At the MACE-MPA-0 (machine-learned potential) level, tetragonal Pd2AuCu3 (space group P4/mmm, #123) shows a lowest zone-center optical phonon frequency (negative if imaginary) of 84.63 cm⁻¹.

According to DFT (PBEsol), hexagonal W2RuAl3 (space group P63/mmc, #194) has a lowest zone-center optical phonon frequency (negative if imaginary) of 106.7 cm⁻¹, an e-ph resistivity at 300 K (I ∥ ab) of 47.21 μΩ-cm, a c-axis resistivity due to electron-phonon scattering at 300 K of 26.06 μΩ-cm, an e-ph coupling constant of 0.302 and an electronic MFP λ_e (T = 300 K) of 5.221 nm.

At the HSE06 hybrid DFT level, Ta2Mo3Ni (space group R-3m) shows an electronic density of states near the Fermi level (within about 0.2 eV) of 1.002 states/eV per atom.

According to MS-B86bl, tetragonal SrFeCoSi2 (space group I-4m2, #119) ((001) biaxial strain, ε = +1.5%) has an electronic density of states near the Fermi level (within about 0.2 eV) of 0.535 states/eV per atom, an E_strain of 5.246 meV per atom and a direction-averaged in-plane stress σ_ip (positive for tension) of 3.457 GPa.

According to r2SCAN meta-GGA, trigonal Ba2SrS3 (space group P-3m1, #164) has a calculated band gap of 2.6 eV.

At the r2SCAN meta-GGA level, MoP2 (space group C2/m) (at 12 GPa) shows a lowest zone-center optical phonon frequency (negative if imaginary) of 195.1 cm⁻¹.

At the r2SCAN meta-GGA level, Sn4PbS2Se3 (space group Imm2) (at 3 GPa) shows a lattice constant a of 4.150 Å, a cell length b of 5.874 Å, a lattice parameter c of 20.75 Å, a mass per unit volume of 6.455 g/cc, a mean distance to the closest neighbouring atom of 2.903 Å and a minimum distance from Pb to its nearest neighbors of 2.929 Å.

At the DFT (PBEsol) level, SrCaTi2O6 (space group Pmc21) (remark: without LO-TO splitting) shows a highest Γ-point phonon frequency of 812 cm⁻¹.

At the HSE06 hybrid DFT level, rock-salt HgS (space group Fm-3m, #225) shows a calculated band gap of 0.0 eV. Experimentally, HgS (trigonal) has a band gap of 2.0 eV (approximate value).

At the r2SCAN meta-GGA level, Ca3AsFBr2 (space group P4/mmm) shows a harmonic average of the effective mass of holes over crystal directions of 0.389 m_e.

At the DD-RSH-CAM level, Cs4TlI4Cl (space group I4) shows a calculated minimum direct energy gap of 6.160 eV.

At the DFT-LDA level, monoclinic Zr3S3SeTe2 (space group Cm, #8) ((001) biaxial strain, ε = +1.5%) shows an electronic density of states near the Fermi level (within about 0.2 eV) of 0.433 states/eV per atom.

According to r²SCAN+D3(BJ), Al4Te4BrClI2 (space group P1) has a calculated minimum direct energy gap of 2.392 eV.

At the HISS level, pyrite-type MgO2 (-4.5% biaxial strain parallel to (001), zero out-of-plane strain) shows a lowest zone-center optical phonon frequency (negative if imaginary) of 220.0 cm⁻¹.

At the DFT-LDA level, orthorhombic Sc2InN3 (space group Immm, #71) (+3% axial strain along [100] at fixed cross-section) shows a calculated band gap of 1.0 eV.

According to LAK, tetragonal Cd4SSe3 (space group P-4m2, #115) has a calculated minimum direct energy gap of 1.461 eV.

According to WC, hexagonal CdS (-0.75% axial strain in the [1-100] direction) has a calculated band gap of 1.0 eV. In the lab, unstrained CdS (P63mc) shows a band gap of 2.4 eV (bulk).

According to optB88-vdW, rhombohedral ScInS2 (space group R-3m, #166) has a lowest zone-center optical phonon frequency (negative if imaginary) of 49.60 cm⁻¹.

According to DFT (PBEsol), tetragonal Pt4SeS3 (space group I-42m, #121) has a calculated band gap of 0.3 eV.

According to r2SCAN meta-GGA, alpha-BeO has an average κ_L at 300 K of 375.1 W/m-K, a κ_ph(300 K) perpendicular to the c axis of 377.0 W/m-K, a c-axis κ_lat at 300 K of 371.3 W/m-K and a Tr(κ_L)/3 at 300 K with zero isotopic mass variance of 383.9 W/m-K. As measured, it has a thermal conductivity of 220 W/(m K), a thermal conductivity of 370 W/(m K) (bromellite, in the basal plane) and a thermal conductivity of 250 W/(m K) (wurtzite, ceramic).

According to rVV10, SnS2 (space group P21/c) has a lowest zone-center optical phonon frequency (negative if imaginary) of 37.82 cm⁻¹.

According to DFT (PBEsol), orthorhombic ScGa3InN5 (space group Imm2, #44) has a harmonic average of the effective mass of holes over crystal directions of 0.503 m_e and a highest Γ-point phonon frequency of the simulation cell of 641.9 cm⁻¹.

At the PBEsol+D3(BJ) level, hexagonal ZnTe (space group P63mc, #186) ((11-20) biaxial strain, ε = +3%) shows a lowest zone-center optical phonon frequency (negative if imaginary) of 39.03 cm⁻¹.

According to r2SCAN meta-GGA, tetragonal TaCo2Ni (space group P4/mmm, #123) has a volume of 12 Å3/atom.